Calculated properties

Ti-doped Σ9 (114)[11̄0] symmetric tilt grain boundary in bcc W, most stable solute configuration, Γ = 1/0.85 atoms/nm² | r²SCAN | d_min(Ti-W) at the Ti solute 2.72 angstrom | Ti solute charge from Bader analysis 1.39 e | Hirshfeld magnetic moment of the Ti solute 0.00 μ_B | volume of the Voronoi polyhedron around the Ti solute 20.3 Å^3